PbCdSSe [P4/mmm, #123] | r2SCAN | lattice constant a 4.172 Å | lattice constant c 5.755 Å | density 7.137 g/cm³ | mean distance to the nearest neighbour 2.878 Å